DFT results

Calculations on a Sr_Ga center in wurtzite GaN [P63mc, hexagonal] (charge 0, spin 1/2, about Cs symmetry, nucleus: Ga with 4 N at 1.93 to 1.95 Å, 3.29 Å from the atom with the most spin) with HSE06 (remark: the isotropic part lacks core polarization) yield an isotropic ⁶⁹Ga hyperfine coupling a of -7.05 MHz and an axial ⁶⁹Ga hyperfine coupling b (A∥ = a + 2b) of 0.56 MHz.